Computed values

TlF (space group Cmcm) / DFT-LDA / heat of formation: -1.7 eV per atom; vs experimental value: TlF (Pbcm): formation enthalpy = -324.7 kJ/mol (298 K)
Ir2Co3Ni3 (space group Pmn2_1), periodic 2/2 multilayer / HSE12s / computed bandgap: 0.0 eV
Ni4CuAgPb2 (space group P2_1/m), periodic 2/2 multilayer / MACE-MPA-0 (machine-learned potential) (remark: doubtful) / K_0: 101 GPa
CaTlSCl, sheet / HSE12s (remark: doubtful) / E_vac − E_CBM: 4.1 eV
Ti2TaMoCu2 (space group P2_1/m), periodic 2/2 multilayer / hybrid DFT (HSE06) / computed bandgap: 0.0 eV
CdSiN2 (space group I-42d) / DFT (r2SCAN) / reciprocal of the direction-averaged inverse hole effective mass: 1.032 m₀
MnFeIr4Co2 (space group Pmmm), periodic 2/2 multilayer / r2SCAN+rVV10 (remark: not the ground state; doubtful) / computed bandgap: 0.0 eV
Cu6TiIn (space group Pmm2), periodic 1/1 multilayer / HISS / computed bandgap: 0.0 eV
NbNiPt (space group Pmmm), periodic 1/1 multilayer / hybrid DFT (HSE06) (remark: doubtful: it includes the strain energy of another functional's geometry) / heat of formation: -0.5 eV per atom
TiPdAu (space group Cmmm), 1 + 1 superlattice / DFT (PBEsol) / heat of formation: -0.6 eV per atom
CoNiGa2 (space group P4/mmm), periodic 4/4 multilayer / DFT (PBEsol) / volume: 12 A^3/atom
CdHgSe2 (space group P4/nmm), 2 + 2 superlattice / DFT (r2SCAN) / volume: 24 A^3/atom